First-principles data

AlB2N3 in Imm2
functional: r2SCAN
a: 2.724 angstrom
unit-cell edge length b: 8.176 angstrom
c: 3.914 angstrom
theoretical density: 3.452 g/cm³
⟨d_NN⟩: 1.615 angstrom
min. N–1NN distance: 1.572 angstrom

CaCuPtSi2 in I-4m2, -1.2% biaxial strain in the (001) plane
functional: r2SCAN
a: 4.064 angstrom
c: 9.999 angstrom
theoretical density: 7.137 g/cm³
⟨d_NN⟩: 2.545 angstrom
min. Si–1NN distance: 2.391 angstrom
largest Si–ligand distance in the first coordination shell: 2.415 angstrom